With r²SCAN, we obtain for Bi diffusion along the Cu(111)/N-terminated WC-type TaN(0001) coincidence interface (matched at 4:3 surface cells, rotated by 30°, TaN strained by -0.6% and -0.6%) (remark: this method missed its lab check; an idealized interface) an energy difference between substitutional Bi and the most stable state of Bi there of 0.26 eV and an excess energy of the Bi_Cu–V_Cu defect complex over the most favorable Bi state there of 0.00 eV.